At the r2SCAN+rVV10 level, the band of the antisymmetric B-H stretch of BH2 bonded to Ge and Si (one mode per cell) at the reacting site after the step BH3(g) → BH2* + H* (at the two atoms of one dimer (bare Si and bare Ge)) on Si(001)-(2×1) slab with the remaining surface sites passivated by hydrogen (lateral cell size 2.4 nm²) (remark: not checked against measurements; this method's intensities are noisy on Si and Ge, and weak ones by twofold or more; the product may have lower forms) shows an infrared intensity per cell for polarization perpendicular to the surface of 0.0 km/mol.